Computed values

Sc8C2O (C2/m), (110) surface plane, 16.8 Å film; PBEsol; surface energy 1.50 J/m²
BaMg2Au (R3m), (11-20) surface plane, 7.2 Å film; r2SCAN+SOC (remark: doubtful: it includes the strain energy of another functional's geometry); surface energy 0.61 J/m²